Relaxed structures from a DFT study of these cases:
- a 2-atom Re cluster on Ag(111)
- a single Re adatom on Ag(111)
- a 3-atom Re cluster on Ag(111)
- a 4-atom Re cluster on Ag(111)
- a 5-atom Re cluster on Ag(111)
- a 6-atom Re cluster on Ag(111)

They can include metastable forms and reference structures, such as a clean host or a free molecule. Learned potentials proposed many of the starting structures, and made any amorphous part.

A slab (Ag64Re3, net moment 2.6 μB), relaxed in PBEsol with the first 32 atoms held:
67
Lattice="11.467 0 0 5.7335 9.9307 0 0 0 25.4569" pbc="T T F"
Ag 1.433 0.827 1.989
Ag 4.3 0.827 1.989
Ag 7.167 0.827 1.989
Ag 10.034 0.827 1.989
Ag 2.867 3.31 1.989
Ag 5.734 3.31 1.989
Ag 8.601 3.31 1.989
Ag 11.467 3.31 1.989
Ag 4.3 5.793 1.989
Ag 7.167 5.793 1.989
Ag 10.034 5.793 1.989
Ag 12.901 5.793 1.989
Ag 5.734 8.275 1.989
Ag 8.601 8.275 1.989
Ag 11.467 8.275 1.989
Ag 14.333 8.275 1.989
Ag 2.867 1.655 4.33
Ag 5.734 1.655 4.33
Ag 8.601 1.655 4.33
Ag 11.467 1.655 4.33
Ag 4.3 4.138 4.33
Ag 7.167 4.138 4.33
Ag 10.034 4.138 4.33
Ag 12.901 4.138 4.33
Ag 5.734 6.621 4.33
Ag 8.601 6.621 4.33
Ag 11.467 6.621 4.33
Ag 14.333 6.621 4.33
Ag 7.167 9.103 4.33
Ag 10.034 9.103 4.33
Ag 12.9 9.103 4.33
Ag 15.767 9.103 4.33
Ag 2.863 0.058 6.581
Ag 12.879 2.514 6.621
Ag 5.72 4.93 6.621
Ag 2.868 4.966 6.643
Ag 7.122 7.416 6.582
Ag 10.087 7.425 6.582
Ag 12.94 7.454 6.622
Ag 5.704 0.015 6.673
Ag 8.597 0.002 6.651
Ag 4.292 2.457 6.681
Ag 7.172 2.487 6.65
Ag 10.037 2.478 6.651
Ag 8.63 4.986 6.672
Ag 11.451 4.988 6.681
Ag 4.329 7.453 6.681
Ag 5.738 9.897 6.673
Ag 8.602 8.277 8.622
Ag 1.383 0.941 8.918
Ag 7.099 5.692 8.917
Ag 11.593 8.267 8.918
Ag 7.169 0.827 8.974
Ag 10.038 0.83 8.974
Ag 5.703 3.249 8.968
Ag 2.861 3.316 8.97
Ag 8.602 3.313 8.973
Ag 11.433 3.371 8.969
Ag 4.303 5.784 8.97
Ag 12.912 5.799 8.97
Ag 14.407 8.279 8.969
Ag 4.265 0.768 9.249
Ag 10.004 5.857 9.247
Ag 5.807 8.275 9.248
Re 7.946 7.115 11.023
Re 9.937 8.288 11.024
Re 7.925 9.426 11.024

A slab (Ag64Re4, net moment 2.7 μB), relaxed in r2SCAN+rVV10 with the first 32 atoms held:
68
Lattice="11.5315 0 0 5.7657 9.9866 0 0 0 25.6" pbc="T T F"
Ag 1.441 0.832 2
Ag 4.324 0.832 2
Ag 7.207 0.832 2
Ag 10.09 0.832 2
Ag 2.883 3.329 2
Ag 5.766 3.329 2
Ag 8.649 3.329 2
Ag 11.532 3.329 2
Ag 4.324 5.826 2
Ag 7.207 5.826 2
Ag 10.09 5.826 2
Ag 12.973 5.826 2
Ag 5.766 8.322 2
Ag 8.649 8.322 2
Ag 11.532 8.322 2
Ag 14.414 8.322 2
Ag 2.883 1.664 4.354
Ag 5.766 1.664 4.354
Ag 8.649 1.664 4.354
Ag 11.532 1.664 4.354
Ag 4.324 4.161 4.354
Ag 7.207 4.161 4.354
Ag 10.09 4.161 4.354
Ag 12.973 4.161 4.354
Ag 5.766 6.658 4.354
Ag 8.649 6.658 4.354
Ag 11.532 6.658 4.354
Ag 14.414 6.658 4.354
Ag 7.207 9.154 4.354
Ag 10.09 9.154 4.354
Ag 12.973 9.154 4.354
Ag 15.856 9.154 4.354
Ag 7.244 7.467 6.635
Ag 2.882 0.007 6.667
Ag 5.767 0.003 6.701
Ag 11.533 0.02 6.651
Ag 4.31 2.503 6.683
Ag 7.203 2.491 6.701
Ag 10.085 2.474 6.706
Ag 12.958 2.512 6.67
Ag 5.757 4.987 6.667
Ag 8.654 4.98 6.692
Ag 11.499 5.01 6.7
Ag 14.391 4.996 6.67
Ag 10.102 7.489 6.693
Ag 12.988 7.502 6.706
Ag 15.838 7.475 6.651
Ag 14.428 9.977 6.716
Ag 5.806 8.294 8.81
Ag 1.455 0.913 9.014
Ag 4.335 0.86 9.039
Ag 2.849 3.345 9.022
Ag 5.745 3.301 9.039
Ag 8.656 3.299 9.043
Ag 11.494 3.364 9.026
Ag 7.176 5.719 8.999
Ag 4.258 5.769 9.014
Ag 12.921 5.836 9.026
Ag 11.558 8.326 9.042
Ag 8.722 8.399 8.999
Ag 7.226 0.818 9.055
Ag 10.104 0.812 9.144
Ag 14.435 8.316 9.143
Ag 9.998 5.876 9.16
Re 5.552 6.756 11.221
Re 7.007 9.285 11.22
Re 7.84 7.122 11.27
Re 16.267 8.91 11.304

A slab (Ag64Re4, net moment 2.7 μB), relaxed in r2SCAN+rVV10 with the first 32 atoms held:
68
Lattice="11.5315 0 0 5.7657 9.9866 0 0 0 25.6" pbc="T T F"
Ag 1.441 0.832 2
Ag 4.324 0.832 2
Ag 7.207 0.832 2
Ag 10.09 0.832 2
Ag 2.883 3.329 2
Ag 5.766 3.329 2
Ag 8.649 3.329 2
Ag 11.532 3.329 2
Ag 4.324 5.826 2
Ag 7.207 5.826 2
Ag 10.09 5.826 2
Ag 12.973 5.826 2
Ag 5.766 8.322 2
Ag 8.649 8.322 2
Ag 11.532 8.322 2
Ag 14.414 8.322 2
Ag 2.883 1.664 4.354
Ag 5.766 1.664 4.354
Ag 8.649 1.664 4.354
Ag 11.532 1.664 4.354
Ag 4.324 4.161 4.354
Ag 7.207 4.161 4.354
Ag 10.09 4.161 4.354
Ag 12.973 4.161 4.354
Ag 5.766 6.658 4.354
Ag 8.649 6.658 4.354
Ag 11.532 6.658 4.354
Ag 14.414 6.658 4.354
Ag 7.207 9.154 4.354
Ag 10.09 9.154 4.354
Ag 12.973 9.154 4.354
Ag 15.856 9.154 4.354
Ag 1.47 2.486 6.636
Ag 10.056 2.485 6.635
Ag 11.529 0.016 6.697
Ag 4.331 2.494 6.673
Ag 7.196 2.494 6.673
Ag 5.763 4.998 6.693
Ag 8.649 5.004 6.699
Ag 11.529 5.01 6.659
Ag 14.409 5.004 6.699
Ag 4.339 7.509 6.708
Ag 7.188 7.509 6.708
Ag 10.082 7.468 6.697
Ag 12.975 7.468 6.697
Ag 8.661 9.973 6.671
Ag 11.529 9.964 6.686
Ag 14.397 9.972 6.672
Ag 11.525 3.276 8.813
Ag 1.546 0.805 9
Ag 4.355 0.825 9.033
Ag 7.17 0.825 9.034
Ag 9.977 0.802 9.002
Ag 2.957 3.343 9.023
Ag 8.568 3.343 9.023
Ag 5.762 3.354 9.023
Ag 4.333 5.868 9.031
Ag 7.191 5.868 9.031
Ag 8.666 8.296 9.039
Ag 11.528 8.293 9.049
Ag 14.389 8.293 9.039
Ag 10.098 5.801 9.137
Ag 12.956 5.796 9.141
Ag 5.762 8.427 9.161
Re 10.065 2.724 11.235
Re 12.979 2.74 11.231
Re 11.531 0.93 11.274
Re 11.512 4.514 11.312

A slab (Ag64Re4, net moment 0.7 μB), relaxed in r2SCAN+rVV10 with the first 32 atoms held:
68
Lattice="11.5315 0 0 5.7657 9.9866 0 0 0 25.6" pbc="T T F"
Ag 1.441 0.832 2
Ag 4.324 0.832 2
Ag 7.207 0.832 2
Ag 10.09 0.832 2
Ag 2.883 3.329 2
Ag 5.766 3.329 2
Ag 8.649 3.329 2
Ag 11.532 3.329 2
Ag 4.324 5.826 2
Ag 7.207 5.826 2
Ag 10.09 5.826 2
Ag 12.973 5.826 2
Ag 5.766 8.322 2
Ag 8.649 8.322 2
Ag 11.532 8.322 2
Ag 14.414 8.322 2
Ag 2.883 1.664 4.354
Ag 5.766 1.664 4.354
Ag 8.649 1.664 4.354
Ag 11.532 1.664 4.354
Ag 4.324 4.161 4.354
Ag 7.207 4.161 4.354
Ag 10.09 4.161 4.354
Ag 12.973 4.161 4.354
Ag 5.766 6.658 4.354
Ag 8.649 6.658 4.354
Ag 11.532 6.658 4.354
Ag 14.414 6.658 4.354
Ag 7.207 9.154 4.354
Ag 10.09 9.154 4.354
Ag 12.973 9.154 4.354
Ag 15.856 9.154 4.354
Ag 10.068 2.476 6.649
Ag 17.268 9.977 6.649
Ag 8.655 0.004 6.708
Ag 1.444 2.498 6.655
Ag 4.328 2.487 6.683
Ag 7.203 2.5 6.688
Ag 5.763 4.991 6.694
Ag 8.664 4.992 6.701
Ag 11.534 5.017 6.653
Ag 14.408 5.001 6.683
Ag 4.325 7.485 6.688
Ag 7.214 7.503 6.701
Ag 10.094 7.492 6.698
Ag 12.976 7.5 6.684
Ag 8.671 9.977 6.653
Ag 11.542 9.983 6.684
Ag 1.425 0.715 8.869
Ag 11.422 3.373 8.869
Ag 7.223 0.83 9.038
Ag 5.784 3.319 9.046
Ag 8.626 3.325 9.046
Ag 2.959 3.373 8.982
Ag 4.325 5.846 9.046
Ag 7.211 5.828 9.017
Ag 5.751 8.304 9.046
Ag 14.421 8.337 9.038
Ag 4.364 0.805 9.069
Ag 10.102 5.848 9.08
Ag 12.969 5.874 9.069
Ag 8.675 8.321 9.08
Ag 11.547 8.331 9.054
Ag 10.105 0.841 9.156
Re 11.927 1.893 11.136
Re 2.683 1.61 11.178
Re 12.826 4.016 11.177
Re 2.299 2.992 12.921

A slab (Ag64Re4, net moment 0.8 μB), relaxed in r2SCAN+rVV10 with the first 32 atoms held:
68
Lattice="11.5315 0 0 5.7657 9.9866 0 0 0 25.6" pbc="T T F"
Ag 1.441 0.832 2
Ag 4.324 0.832 2
Ag 7.207 0.832 2
Ag 10.09 0.832 2
Ag 2.883 3.329 2
Ag 5.766 3.329 2
Ag 8.649 3.329 2
Ag 11.532 3.329 2
Ag 4.324 5.826 2
Ag 7.207 5.826 2
Ag 10.09 5.826 2
Ag 12.973 5.826 2
Ag 5.766 8.322 2
Ag 8.649 8.322 2
Ag 11.532 8.322 2
Ag 14.414 8.322 2
Ag 2.883 1.664 4.354
Ag 5.766 1.664 4.354
Ag 8.649 1.664 4.354
Ag 11.532 1.664 4.354
Ag 4.324 4.161 4.354
Ag 7.207 4.161 4.354
Ag 10.09 4.161 4.354
Ag 12.973 4.161 4.354
Ag 5.766 6.658 4.354
Ag 8.649 6.658 4.354
Ag 11.532 6.658 4.354
Ag 14.414 6.658 4.354
Ag 7.207 9.154 4.354
Ag 10.09 9.154 4.354
Ag 12.973 9.154 4.354
Ag 15.856 9.154 4.354
Ag 8.648 9.972 6.632
Ag 11.564 9.973 6.636
Ag 17.26 9.972 6.634
Ag 8.647 0.01 6.701
Ag 4.326 2.502 6.67
Ag 7.205 2.497 6.691
Ag 10.087 2.496 6.691
Ag 12.966 2.502 6.669
Ag 5.77 4.99 6.685
Ag 8.646 4.99 6.692
Ag 11.523 4.99 6.685
Ag 14.412 5 6.667
Ag 4.329 7.48 6.683
Ag 7.218 7.498 6.705
Ag 10.075 7.498 6.704
Ag 12.965 7.481 6.682
Ag 1.352 0.739 8.863
Ag 4.41 0.741 8.868
Ag 8.645 3.334 9.047
Ag 2.876 3.419 8.984
Ag 4.338 5.832 9.038
Ag 7.214 5.832 9.031
Ag 10.076 5.833 9.031
Ag 12.952 5.834 9.037
Ag 5.745 8.294 9.046
Ag 11.546 8.295 9.046
Ag 14.412 8.321 9.008
Ag 7.215 0.846 9.07
Ag 10.079 0.847 9.073
Ag 5.799 3.345 9.071
Ag 11.49 3.346 9.069
Ag 8.646 8.329 9.167
Re 2.877 0.445 11.143
Re 1.482 2.279 11.172
Re 4.261 2.287 11.173
Re 2.87 2.664 12.911

A slab (Ag64Re4, net moment 0.2 μB), relaxed in RPBE with the first 32 atoms held:
68
Lattice="11.9102 0 0 5.9551 10.3145 0 0 0 26.4407" pbc="T T F"
Ag 1.488 0.859 2.066
Ag 4.466 0.859 2.066
Ag 7.444 0.859 2.066
Ag 10.421 0.859 2.066
Ag 2.978 3.438 2.066
Ag 5.955 3.438 2.066
Ag 8.933 3.438 2.066
Ag 11.911 3.438 2.066
Ag 4.466 6.017 2.066
Ag 7.444 6.017 2.066
Ag 10.421 6.017 2.066
Ag 13.399 6.017 2.066
Ag 5.955 8.595 2.066
Ag 8.933 8.595 2.066
Ag 11.911 8.595 2.066
Ag 14.887 8.595 2.066
Ag 2.978 1.719 4.497
Ag 5.955 1.719 4.497
Ag 8.933 1.719 4.497
Ag 11.911 1.719 4.497
Ag 4.466 4.298 4.497
Ag 7.444 4.298 4.497
Ag 10.421 4.298 4.497
Ag 13.399 4.298 4.497
Ag 5.955 6.877 4.497
Ag 8.933 6.877 4.497
Ag 11.911 6.877 4.497
Ag 14.887 6.877 4.497
Ag 7.444 9.455 4.497
Ag 10.421 9.455 4.497
Ag 13.399 9.455 4.497
Ag 16.377 9.455 4.497
Ag 0.007 0.011 6.872
Ag 5.965 0.005 6.901
Ag 4.455 2.586 6.886
Ag 7.445 2.568 6.902
Ag 10.42 2.55 6.916
Ag 13.389 2.595 6.865
Ag 5.96 5.159 6.891
Ag 8.921 5.152 6.912
Ag 11.872 5.178 6.902
Ag 14.869 5.159 6.866
Ag 4.459 7.724 6.871
Ag 7.471 7.72 6.873
Ag 10.42 7.748 6.912
Ag 13.42 7.751 6.915
Ag 8.935 10.31 6.889
Ag 14.913 10.3 6.931
Ag 5.986 8.573 9.138
Ag 7.484 0.837 9.336
Ag 4.497 0.877 9.306
Ag 1.533 0.973 9.278
Ag 5.956 3.405 9.308
Ag 8.941 3.413 9.31
Ag 2.955 3.453 9.286
Ag 11.878 3.477 9.299
Ag 4.391 5.925 9.281
Ag 13.347 6.026 9.297
Ag 11.931 8.601 9.31
Ag 7.412 5.934 9.38
Ag 10.336 6.066 9.399
Ag 8.985 8.667 9.376
Ag 10.45 0.848 9.462
Ag 14.904 8.579 9.454
Re 5.445 7.032 11.585
Re 7.687 7.604 11.633
Re 16.7 9.247 11.64
Re 7.027 9.821 11.576

A slab (Ag64Re4, net moment 0.3 μB), relaxed in PBEsol with the first 32 atoms held:
68
Lattice="11.467 0 0 5.7335 9.9307 0 0 0 25.4569" pbc="T T F"
Ag 1.433 0.827 1.989
Ag 4.3 0.827 1.989
Ag 7.167 0.827 1.989
Ag 10.034 0.827 1.989
Ag 2.867 3.31 1.989
Ag 5.734 3.31 1.989
Ag 8.601 3.31 1.989
Ag 11.467 3.31 1.989
Ag 4.3 5.793 1.989
Ag 7.167 5.793 1.989
Ag 10.034 5.793 1.989
Ag 12.901 5.793 1.989
Ag 5.734 8.275 1.989
Ag 8.601 8.275 1.989
Ag 11.467 8.275 1.989
Ag 14.333 8.275 1.989
Ag 2.867 1.655 4.33
Ag 5.734 1.655 4.33
Ag 8.601 1.655 4.33
Ag 11.467 1.655 4.33
Ag 4.3 4.138 4.33
Ag 7.167 4.138 4.33
Ag 10.034 4.138 4.33
Ag 12.901 4.138 4.33
Ag 5.734 6.621 4.33
Ag 8.601 6.621 4.33
Ag 11.467 6.621 4.33
Ag 14.333 6.621 4.33
Ag 7.167 9.103 4.33
Ag 10.034 9.103 4.33
Ag 12.9 9.103 4.33
Ag 15.767 9.103 4.33
Ag 0.006 0.009 6.62
Ag 2.87 0.006 6.627
Ag 4.287 2.491 6.64
Ag 12.886 2.508 6.612
Ag 5.73 4.961 6.628
Ag 14.304 4.966 6.613
Ag 4.294 7.438 6.619
Ag 7.204 7.426 6.613
Ag 5.737 0.006 6.657
Ag 7.163 2.477 6.658
Ag 10.031 2.456 6.664
Ag 8.602 4.951 6.655
Ag 11.432 4.985 6.655
Ag 10.047 7.453 6.655
Ag 12.921 7.464 6.664
Ag 14.354 9.92 6.684
Ag 5.79 8.24 8.796
Ag 1.463 0.946 8.915
Ag 4.213 5.712 8.916
Ag 7.199 0.81 8.993
Ag 4.323 0.858 8.978
Ag 2.836 3.33 8.957
Ag 5.719 3.278 8.979
Ag 8.612 3.275 8.978
Ag 11.431 3.353 8.96
Ag 7.136 5.678 8.974
Ag 12.845 5.804 8.96
Ag 11.501 8.285 8.978
Ag 8.682 8.363 8.973
Ag 10.066 0.81 9.1
Ag 9.947 5.844 9.066
Ag 14.36 8.258 9.096
Re 5.362 6.658 11.14
Re 6.929 9.405 11.135
Re 7.588 7.208 11.175
Re 16.176 8.851 11.211

A slab (Ag64Re4), relaxed in RPBE with the first 32 atoms held:
68
Lattice="11.9102 0 0 5.9551 10.3145 0 0 0 26.4407" pbc="T T F"
Ag 1.488 0.859 2.066
Ag 4.466 0.859 2.066
Ag 7.444 0.859 2.066
Ag 10.421 0.859 2.066
Ag 2.978 3.438 2.066
Ag 5.955 3.438 2.066
Ag 8.933 3.438 2.066
Ag 11.911 3.438 2.066
Ag 4.466 6.017 2.066
Ag 7.444 6.017 2.066
Ag 10.421 6.017 2.066
Ag 13.399 6.017 2.066
Ag 5.955 8.595 2.066
Ag 8.933 8.595 2.066
Ag 11.911 8.595 2.066
Ag 14.887 8.595 2.066
Ag 2.978 1.719 4.497
Ag 5.955 1.719 4.497
Ag 8.933 1.719 4.497
Ag 11.911 1.719 4.497
Ag 4.466 4.298 4.497
Ag 7.444 4.298 4.497
Ag 10.421 4.298 4.497
Ag 13.399 4.298 4.497
Ag 5.955 6.877 4.497
Ag 8.933 6.877 4.497
Ag 11.911 6.877 4.497
Ag 14.887 6.877 4.497
Ag 7.444 9.455 4.497
Ag 10.421 9.455 4.497
Ag 13.399 9.455 4.497
Ag 16.377 9.455 4.497
Ag 5.958 0 6.901
Ag 8.945 0.007 6.923
Ag 1.491 2.58 6.874
Ag 4.462 2.568 6.902
Ag 7.44 2.578 6.891
Ag 10.405 2.559 6.861
Ag 5.95 5.154 6.898
Ag 8.95 5.156 6.908
Ag 11.915 5.176 6.868
Ag 14.877 5.159 6.902
Ag 4.464 7.732 6.891
Ag 10.427 7.739 6.906
Ag 13.401 7.738 6.902
Ag 7.452 7.751 6.908
Ag 8.951 10.309 6.869
Ag 17.841 10.31 6.862
Ag 1.472 0.727 9.172
Ag 11.787 3.489 9.171
Ag 7.46 0.856 9.317
Ag 5.979 3.425 9.314
Ag 8.906 3.432 9.318
Ag 3.064 3.487 9.302
Ag 4.467 6.044 9.314
Ag 7.448 6.019 9.292
Ag 5.937 8.575 9.318
Ag 11.927 8.605 9.335
Ag 14.894 8.611 9.317
Ag 4.493 0.835 9.402
Ag 10.435 6.043 9.361
Ag 13.391 6.052 9.402
Ag 8.963 8.594 9.36
Ag 10.456 0.879 9.483
Re 2.727 1.678 11.54
Re 12.331 1.962 11.461
Re 13.238 4.102 11.538
Re 2.321 3.061 13.312

A slab (Ag64Re4), relaxed in PBEsol with the first 32 atoms held:
68
Lattice="11.467 0 0 5.7335 9.9307 0 0 0 25.4569" pbc="T T F"
Ag 1.433 0.827 1.989
Ag 4.3 0.827 1.989
Ag 7.167 0.827 1.989
Ag 10.034 0.827 1.989
Ag 2.867 3.31 1.989
Ag 5.734 3.31 1.989
Ag 8.601 3.31 1.989
Ag 11.467 3.31 1.989
Ag 4.3 5.793 1.989
Ag 7.167 5.793 1.989
Ag 10.034 5.793 1.989
Ag 12.901 5.793 1.989
Ag 5.734 8.275 1.989
Ag 8.601 8.275 1.989
Ag 11.467 8.275 1.989
Ag 14.333 8.275 1.989
Ag 2.867 1.655 4.33
Ag 5.734 1.655 4.33
Ag 8.601 1.655 4.33
Ag 11.467 1.655 4.33
Ag 4.3 4.138 4.33
Ag 7.167 4.138 4.33
Ag 10.034 4.138 4.33
Ag 12.901 4.138 4.33
Ag 5.734 6.621 4.33
Ag 8.601 6.621 4.33
Ag 11.467 6.621 4.33
Ag 14.333 6.621 4.33
Ag 7.167 9.103 4.33
Ag 10.034 9.103 4.33
Ag 12.9 9.103 4.33
Ag 15.767 9.103 4.33
Ag 1.436 2.484 6.619
Ag 4.303 2.474 6.644
Ag 7.163 2.486 6.645
Ag 10.013 2.463 6.609
Ag 11.47 4.989 6.614
Ag 14.327 4.972 6.644
Ag 4.301 7.443 6.645
Ag 12.904 7.458 6.643
Ag 8.622 9.921 6.614
Ag 11.477 9.928 6.643
Ag 17.173 9.922 6.609
Ag 8.607 0.003 6.664
Ag 5.731 4.964 6.652
Ag 8.616 4.965 6.659
Ag 10.037 7.45 6.657
Ag 7.175 7.461 6.659
Ag 1.417 0.712 8.819
Ag 11.359 3.353 8.819
Ag 2.94 3.353 8.934
Ag 4.339 0.802 9.013
Ag 7.183 0.826 8.973
Ag 5.752 3.301 8.981
Ag 8.578 3.306 8.981
Ag 4.302 5.814 8.981
Ag 7.171 5.795 8.952
Ag 10.045 5.816 9.016
Ag 12.898 5.839 9.013
Ag 5.719 8.258 8.981
Ag 8.626 8.274 9.016
Ag 11.482 8.284 8.988
Ag 14.34 8.29 8.973
Ag 10.048 0.836 9.087
Re 2.663 1.59 11.109
Re 11.84 1.87 11.06
Re 12.742 3.993 11.109
Re 2.275 2.968 12.856

A slab (Ag64Re5, net moment 0.2 μB), relaxed in r2SCAN+rVV10 with the first 32 atoms held:
69
Lattice="11.5315 0 0 5.7657 9.9866 0 0 0 25.6" pbc="T T F"
Ag 1.441 0.832 2
Ag 4.324 0.832 2
Ag 7.207 0.832 2
Ag 10.09 0.832 2
Ag 2.883 3.329 2
Ag 5.766 3.329 2
Ag 8.649 3.329 2
Ag 11.532 3.329 2
Ag 4.324 5.826 2
Ag 7.207 5.826 2
Ag 10.09 5.826 2
Ag 12.973 5.826 2
Ag 5.766 8.322 2
Ag 8.649 8.322 2
Ag 11.532 8.322 2
Ag 14.414 8.322 2
Ag 2.883 1.664 4.354
Ag 5.766 1.664 4.354
Ag 8.649 1.664 4.354
Ag 11.532 1.664 4.354
Ag 4.324 4.161 4.354
Ag 7.207 4.161 4.354
Ag 10.09 4.161 4.354
Ag 12.973 4.161 4.354
Ag 5.766 6.658 4.354
Ag 8.649 6.658 4.354
Ag 11.532 6.658 4.354
Ag 14.414 6.658 4.354
Ag 7.207 9.154 4.354
Ag 10.09 9.154 4.354
Ag 12.973 9.154 4.354
Ag 15.856 9.154 4.354
Ag 2.94 4.957 6.628
Ag 11.485 4.956 6.609
Ag 12.973 7.565 6.589
Ag 0.014 0.001 6.707
Ag 5.75 0.047 6.675
Ag 8.648 0.017 6.699
Ag 1.47 2.514 6.739
Ag 7.2 2.48 6.718
Ag 10.091 2.476 6.678
Ag 5.785 4.987 6.682
Ag 8.635 4.975 6.675
Ag 4.33 7.49 6.684
Ag 7.225 7.49 6.709
Ag 10.088 7.477 6.68
Ag 8.656 9.969 6.728
Ag 4.293 2.509 6.751
Ag 12.965 5.866 8.645
Ag 11.489 8.419 8.923
Ag 10.108 0.818 9.039
Ag 8.633 3.285 9.046
Ag 11.491 3.263 9.041
Ag 4.412 5.82 9.029
Ag 7.227 5.806 9.035
Ag 10.042 5.772 9.021
Ag 5.821 8.319 9.046
Ag 14.495 8.354 9.026
Ag 1.468 0.827 9.06
Ag 4.299 0.887 9.086
Ag 5.77 3.312 9.061
Ag 7.22 0.783 9.175
Ag 8.701 8.284 9.173
Ag 2.866 3.38 9.427
Re 12.007 5.065 11.028
Re 14.14 6.305 11.024
Re 10.917 7.14 11.329
Re 12.88 8.28 11.331
Re 13.92 4.22 12.018

A slab (Ag64Re5, net moment 0.6 μB), relaxed in r2SCAN+rVV10 with the first 32 atoms held:
69
Lattice="11.5315 0 0 5.7657 9.9866 0 0 0 25.6" pbc="T T F"
Ag 1.441 0.832 2
Ag 4.324 0.832 2
Ag 7.207 0.832 2
Ag 10.09 0.832 2
Ag 2.883 3.329 2
Ag 5.766 3.329 2
Ag 8.649 3.329 2
Ag 11.532 3.329 2
Ag 4.324 5.826 2
Ag 7.207 5.826 2
Ag 10.09 5.826 2
Ag 12.973 5.826 2
Ag 5.766 8.322 2
Ag 8.649 8.322 2
Ag 11.532 8.322 2
Ag 14.414 8.322 2
Ag 2.883 1.664 4.354
Ag 5.766 1.664 4.354
Ag 8.649 1.664 4.354
Ag 11.532 1.664 4.354
Ag 4.324 4.161 4.354
Ag 7.207 4.161 4.354
Ag 10.09 4.161 4.354
Ag 12.973 4.161 4.354
Ag 5.766 6.658 4.354
Ag 8.649 6.658 4.354
Ag 11.532 6.658 4.354
Ag 14.414 6.658 4.354
Ag 7.207 9.154 4.354
Ag 10.09 9.154 4.354
Ag 12.973 9.154 4.354
Ag 15.856 9.154 4.354
Ag 7.168 2.442 6.635
Ag 10.098 2.469 6.641
Ag 8.614 4.951 6.629
Ag 11.567 5.028 6.597
Ag 10.078 7.586 6.605
Ag 0.012 0.001 6.743
Ag 2.832 0.022 6.742
Ag 8.672 0.003 6.722
Ag 1.456 2.499 6.696
Ag 4.318 2.49 6.698
Ag 2.935 4.981 6.658
Ag 5.801 4.988 6.725
Ag 4.334 7.491 6.711
Ag 12.961 7.523 6.712
Ag 11.514 9.968 6.732
Ag 7.23 7.452 6.77
Ag 10.032 5.954 8.688
Ag 8.55 3.166 8.895
Ag 11.478 3.446 8.852
Ag 13.18 5.837 8.939
Ag 7.162 0.737 9.046
Ag 5.772 3.301 9.044
Ag 4.448 5.827 9.046
Ag 4.309 0.823 9.063
Ag 2.938 3.32 9.12
Ag 5.798 8.338 9.072
Ag 14.45 8.328 9.061
Ag 8.608 8.422 9.141
Ag 10.1 0.82 9.18
Ag 1.384 0.957 9.241
Ag 11.527 8.235 9.343
Ag 7.302 5.785 9.355
Re 9.482 4.502 10.97
Re 11.531 5.768 11.004
Re 12.726 3.728 11.328
Re 9.431 6.836 11.336
Re 10.797 2.544 11.368

A slab (Ag64Re5, net moment 4.1 μB), relaxed in r2SCAN+rVV10 with the first 32 atoms held:
69
Lattice="11.5315 0 0 5.7657 9.9866 0 0 0 25.6" pbc="T T F"
Ag 1.441 0.832 2
Ag 4.324 0.832 2
Ag 7.207 0.832 2
Ag 10.09 0.832 2
Ag 2.883 3.329 2
Ag 5.766 3.329 2
Ag 8.649 3.329 2
Ag 11.532 3.329 2
Ag 4.324 5.826 2
Ag 7.207 5.826 2
Ag 10.09 5.826 2
Ag 12.973 5.826 2
Ag 5.766 8.322 2
Ag 8.649 8.322 2
Ag 11.532 8.322 2
Ag 14.414 8.322 2
Ag 2.883 1.664 4.354
Ag 5.766 1.664 4.354
Ag 8.649 1.664 4.354
Ag 11.532 1.664 4.354
Ag 4.324 4.161 4.354
Ag 7.207 4.161 4.354
Ag 10.09 4.161 4.354
Ag 12.973 4.161 4.354
Ag 5.766 6.658 4.354
Ag 8.649 6.658 4.354
Ag 11.532 6.658 4.354
Ag 14.414 6.658 4.354
Ag 7.207 9.154 4.354
Ag 10.09 9.154 4.354
Ag 12.973 9.154 4.354
Ag 15.856 9.154 4.354
Ag 4.307 2.506 6.615
Ag 7.241 2.475 6.633
Ag 5.762 5.053 6.618
Ag 8.595 9.959 6.618
Ag 11.567 9.968 6.633
Ag 11.531 0.007 6.713
Ag 1.437 2.489 6.702
Ag 10.087 2.505 6.708
Ag 2.888 5.002 6.703
Ag 8.64 4.979 6.725
Ag 11.536 4.991 6.702
Ag 7.222 7.481 6.72
Ag 10.098 7.504 6.724
Ag 12.965 7.489 6.708
Ag 15.849 7.487 6.714
Ag 14.437 9.973 6.687
Ag 4.267 0.742 8.758
Ag 5.815 3.424 8.758
Ag 7.261 0.801 9.012
Ag 2.84 3.354 9.023
Ag 10.088 5.826 9.042
Ag 5.767 8.321 9.046
Ag 10.105 0.832 9.061
Ag 11.519 3.328 9.056
Ag 7.21 5.838 9.113
Ag 12.967 5.836 9.056
Ag 8.639 8.313 9.112
Ag 14.422 8.309 9.062
Ag 1.434 0.84 9.165
Ag 8.655 3.313 9.171
Ag 4.314 5.828 9.168
Ag 11.549 8.324 9.168
Re 5.487 0.472 11.196
Re 3.434 1.653 11.201
Re 6.66 2.506 11.196
Re 4.613 3.691 11.201
Re 5.042 2.078 13.04
